## vacancy-ordered double perovskite Cs2TiCl6, under an applied pressure of 4 GPa
DFT-r2SCAN results
remark: doubtful
hole effective mass m_h* harmonically averaged over directions: 1.515 m_e

## Ti2HgC2 in P4mm, [110] axis strained uniaxially by +0.75%
DFT-PBEsol results
density of states within about 0.2 eV of the Fermi energy: 0.302 states/eV per atom